First-principles data

Task: estimate the HSE06 result for C₈H₂Mn₂O₆ (space group R3̄, #148).
Answer: electronic permittivity 1.94, refractive index 1.39, birefringence 0.084, reflectance below the gap 0.027 and electronic polarisability 26.4 Å³ per formula unit